r²SCAN+rVV10 gives KNaPaBr6 [P-31c] an n-type DOS effective mass of 24 m_e, an effective conduction band density of states (300 K) of 2.9e+21 cm⁻³, an energy of the next same-spin conduction band above the lowest conduction band of 0.00 eV, an energy offset to the CBM of the other spin channel of 0.40 eV, a mdh* of 23 m_e and a Nv at 300 K of 2.8e+21 cm⁻³.
r²SCAN+rVV10 predicts that Rb3Tl3MgBr8 [R-3m] has an n-type DOS effective mass of 0.56 m_e, an effective conduction band density of states (300 K) of 1e+19 cm⁻³, a splitting between the lowest and second-lowest conduction bands of 0.44 eV, a hole effective mass of 1.5 m_e, a mdh* of 3.5 m_e and a Nv at 300 K of 1.7e+20 cm⁻³.
r²SCAN+U predicts that Sr7Mn4O13 [P21/c] has an n-type DOS effective mass of 8.0 m_e, an effective conduction band density of states (300 K) of 5.7e+20 cm⁻³, an energy of the next same-spin conduction band above the lowest conduction band of 0.00 eV, a hole effective mass of 38 m_e, a mdh* of 16 m_e and a Nv at 300 K of 1.7e+21 cm⁻³.
r²SCAN+rVV10 predicts that Tl2HgSnBr4 [C2/m] has an n-type DOS effective mass of 0.54 m_e, an effective conduction band density of states (300 K) of 9.9e+18 cm⁻³, a splitting between the lowest and second-lowest conduction bands of 1.14 eV, a hole effective mass of 0.80 m_e, a mdh* of 2.2 m_e and a Nv at 300 K of 8.3e+19 cm⁻³.
r2SCAN gives GeIrS [P21/c] an n-type DOS effective mass of 2.6 m_e, an effective conduction band density of states (300 K) of 1.1e+20 cm⁻³, a splitting between the lowest and second-lowest conduction bands of 0.00 eV, a hole effective mass of 0.46 m_e, a mdh* of 0.52 m_e and a Nv at 300 K of 9.5e+18 cm⁻³.
r2SCAN gives GdAg2O4 [C2/c] an n-type DOS effective mass of 3.6 m_e, an effective conduction band density of states (300 K) of 1.7e+20 cm⁻³, an energy of the next same-spin conduction band above the lowest conduction band of 0.00 eV, a hole effective mass of 11 m_e, a mdh* of 16 m_e and a Nv at 300 K of 1.6e+21 cm⁻³.
r2SCAN predicts that Mg2GeS4 [Pnma] has an n-type DOS effective mass of 0.97 m_e, an effective conduction band density of states (300 K) of 2.4e+19 cm⁻³, a splitting between the lowest and second-lowest conduction bands of 0.15 eV, a hole effective mass of 1.4 m_e, a mdh* of 1.5 m_e and a Nv at 300 K of 4.4e+19 cm⁻³.
r2SCAN gives BaP4O11 [P21/c] an n-type DOS effective mass of 0.60 m_e, an effective conduction band density of states (300 K) of 1.2e+19 cm⁻³, a splitting between the lowest and second-lowest conduction bands of 0.67 eV, a hole effective mass of 15 m_e, a mdh* of 12 m_e and a Nv at 300 K of 1.1e+21 cm⁻³.
r²SCAN+rVV10 predicts that barium arsenide (Ba3As2) [I-42d] has an n-type DOS effective mass of 0.43 m_e, an effective conduction band density of states (300 K) of 7.2e+18 cm⁻³, a splitting between the lowest and second-lowest conduction bands of 0.41 eV, a hole effective mass of 0.85 m_e, a mdh* of 1.2 m_e and a Nv at 300 K of 3.5e+19 cm⁻³.
r2SCAN gives Nd3Ga5O12 garnet an n-type DOS effective mass of 0.34 m_e, an effective conduction band density of states (300 K) of 5.1e+18 cm⁻³, a splitting between the lowest and second-lowest conduction bands of 0.80 eV, a hole effective mass of 7.5 m_e, a mdh* of 11 m_e and a Nv at 300 K of 9.3e+20 cm⁻³.
r²SCAN+rVV10 predicts that Sr2CaSnS4 [P2/m] has an n-type DOS effective mass of 0.66 m_e, an effective conduction band density of states (300 K) of 1.3e+19 cm⁻³, a splitting between the lowest and second-lowest conduction bands of 0.01 eV, a hole effective mass of 0.71 m_e, a mdh* of 0.73 m_e and a Nv at 300 K of 1.6e+19 cm⁻³.
r2SCAN predicts that BaWTeO5F2 [P21/c] has an n-type DOS effective mass of 5.2 m_e, an effective conduction band density of states (300 K) of 3e+20 cm⁻³, a splitting between the lowest and second-lowest conduction bands of 0.00 eV, a hole effective mass of 2.5 m_e, a mdh* of 2.9 m_e and a Nv at 300 K of 1.2e+20 cm⁻³.
r2SCAN gives Ce6Si4S17 [P-1] an n-type DOS effective mass of 17 m_e, an effective conduction band density of states (300 K) of 1.8e+21 cm⁻³, an energy of the next same-spin conduction band above the lowest conduction band of 0.01 eV, an energy offset to the CBM of the other spin channel of 0.12 eV, a mdh* of 13 m_e and a Nv at 300 K of 1.2e+21 cm⁻³.
r2SCAN predicts that CaBiSc2O6 [R3] has an n-type DOS effective mass of 11 m_e, an effective conduction band density of states (300 K) of 9.2e+20 cm⁻³, an energy of the next same-spin conduction band above the lowest conduction band of 3.55 eV, a hole effective mass of 9.4 m_e, a mdh* of 18 m_e and a Nv at 300 K of 1.9e+21 cm⁻³.
r²SCAN+rVV10 gives ammonium fluoride (NH4F) [P-43m] an n-type DOS effective mass of 0.49 m_e, an effective conduction band density of states (300 K) of 8.6e+18 cm⁻³, a splitting between the lowest and second-lowest conduction bands of 4.73 eV, a hole effective mass of 4.6 m_e, a mdh* of 9.9 m_e and a Nv at 300 K of 7.8e+20 cm⁻³.
r2SCAN predicts that NaMgRhF6 [P-31c] has an n-type DOS effective mass of 33 m_e, an effective conduction band density of states (300 K) of 4.8e+21 cm⁻³, a splitting between the lowest and second-lowest conduction bands of 0.00 eV, a hole effective mass of 45 m_e, a mdh* of 45 m_e and a Nv at 300 K of 7.6e+21 cm⁻³.
r²SCAN+rVV10 predicts that K2CeHo2S6 [C2/m] has an n-type DOS effective mass of 36 m_e, an effective conduction band density of states (300 K) of 5.4e+21 cm⁻³, a splitting between the lowest and second-lowest conduction bands of 0.15 eV, a hole effective mass of 1.9 m_e, a mdh* of 4.8 m_e and a Nv at 300 K of 2.6e+20 cm⁻³.
r²SCAN+U predicts that BaLa2Cr2O7 [I4/mmm] has an n-type DOS effective mass of 1.1 m_e, an effective conduction band density of states (300 K) of 2.7e+19 cm⁻³, an energy of the next same-spin conduction band above the lowest conduction band of 0.32 eV, a hole effective mass of 3.3 m_e, a mdh* of 4.5 m_e and a Nv at 300 K of 2.4e+20 cm⁻³.
r²SCAN+rVV10 gives NdHoCl3 [C2/m] an n-type DOS effective mass of 4.6 m_e, an effective conduction band density of states (300 K) of 2.5e+20 cm⁻³, a splitting between the lowest and second-lowest conduction bands of 0.03 eV, a hole effective mass of 2.1 m_e, a mdh* of 5.1 m_e and a Nv at 300 K of 2.9e+20 cm⁻³.
r²SCAN+rVV10 predicts that K5CoO2Te [P4/mmm] has an n-type DOS effective mass of 1.4 m_e, an effective conduction band density of states (300 K) of 4.1e+19 cm⁻³, an energy of the next same-spin conduction band above the lowest conduction band of 0.03 eV, a hole effective mass of 24 m_e, a mdh* of 11 m_e and a Nv at 300 K of 9.5e+20 cm⁻³.
r²SCAN+rVV10 gives NaMgSnCl6 [P-31c] an n-type DOS effective mass of 0.84 m_e, an effective conduction band density of states (300 K) of 1.9e+19 cm⁻³, an energy of the next same-spin conduction band above the lowest conduction band of 0.02 eV, an energy offset to the CBM of the other spin channel of 3.53 eV, a hole effective mass of 16 m_e and a mdh* of 17 m_e.
r²SCAN+rVV10 gives RbCuSe4 [P212121] an n-type DOS effective mass of 2.6 m_e, an effective conduction band density of states (300 K) of 1e+20 cm⁻³, a splitting between the lowest and second-lowest conduction bands of 0.00 eV, a hole effective mass of 2.7 m_e, a mdh* of 4.6 m_e and a Nv at 300 K of 2.5e+20 cm⁻³.
r2SCAN gives BiSc2TaO8 [Cmmm] an n-type DOS effective mass of 0.54 m_e, an effective conduction band density of states (300 K) of 9.9e+18 cm⁻³, a splitting between the lowest and second-lowest conduction bands of 3.58 eV, a hole effective mass of 2.0 m_e, a mdh* of 1.9 m_e and a Nv at 300 K of 6.6e+19 cm⁻³.
r2SCAN predicts that Tl3CrNp2S6 [C2/m] has an n-type DOS effective mass of 3.5 m_e, an effective conduction band density of states (300 K) of 1.6e+20 cm⁻³, an energy of the next same-spin conduction band above the lowest conduction band of 0.07 eV, a hole effective mass of 4.0 m_e, a mdh* of 4.8 m_e and a Nv at 300 K of 2.6e+20 cm⁻³.
r²SCAN+U predicts that AgNiF6 [R-3] has an n-type DOS effective mass of 7.4 m_e, an effective conduction band density of states (300 K) of 5e+20 cm⁻³, an energy of the next same-spin conduction band above the lowest conduction band of 0.00 eV, an energy offset to the CBM of the other spin channel of 0.00 eV, a hole effective mass of 2.4 m_e and a mdh* of 4.7 m_e.
r²SCAN+rVV10 predicts that Tl2CdSiS4 [I-42m] has an n-type DOS effective mass of 0.50 m_e, an effective conduction band density of states (300 K) of 8.9e+18 cm⁻³, a splitting between the lowest and second-lowest conduction bands of 2.02 eV, a hole effective mass of 0.82 m_e, a mdh* of 1.6 m_e and a Nv at 300 K of 5e+19 cm⁻³.
r²SCAN+rVV10 predicts that Hg3GeS2F6 [P-3m1] has an n-type DOS effective mass of 0.65 m_e, an effective conduction band density of states (300 K) of 1.3e+19 cm⁻³, a splitting between the lowest and second-lowest conduction bands of 1.88 eV, a hole effective mass of 3.0 m_e, a mdh* of 8.1 m_e and a Nv at 300 K of 5.8e+20 cm⁻³.
r2SCAN predicts that AgP3O9 [C2221] has an n-type DOS effective mass of 6.3 m_e, an effective conduction band density of states (300 K) of 3.9e+20 cm⁻³, an energy of the next same-spin conduction band above the lowest conduction band of 0.00 eV, a hole effective mass of 1.4 m_e, a mdh* of 5.3 m_e and a Nv at 300 K of 3e+20 cm⁻³.
r2SCAN predicts that K2PbCuF8 [P-1] has an n-type DOS effective mass of 1.3 m_e, an effective conduction band density of states (300 K) of 3.6e+19 cm⁻³, an energy of the next same-spin conduction band above the lowest conduction band of 0.81 eV, an energy offset to the CBM of the other spin channel of 0.43 eV, a hole effective mass of 38 m_e and a mdh* of 13 m_e.
r2SCAN predicts that Ru2TiSi [Fm-3m] has an n-type DOS effective mass of 0.95 m_e, an effective conduction band density of states (300 K) of 2.3e+19 cm⁻³, a splitting between the lowest and second-lowest conduction bands of 0.39 eV, a hole effective mass of 0.23 m_e, a mdh* of 0.54 m_e and a Nv at 300 K of 9.8e+18 cm⁻³.
r2SCAN gives CaAs2O6 [P63/mcm] an n-type DOS effective mass of 0.51 m_e, an effective conduction band density of states (300 K) of 9.2e+18 cm⁻³, a splitting between the lowest and second-lowest conduction bands of 0.68 eV, a hole effective mass of 3.7 m_e, a mdh* of 10 m_e and a Nv at 300 K of 8.2e+20 cm⁻³.
r²SCAN+rVV10 predicts that Ba2YInTe5 [Cmc21] has an n-type DOS effective mass of 0.32 m_e, an effective conduction band density of states (300 K) of 4.4e+18 cm⁻³, a splitting between the lowest and second-lowest conduction bands of 0.37 eV, a hole effective mass of 0.86 m_e, a mdh* of 1.0 m_e and a Nv at 300 K of 2.6e+19 cm⁻³.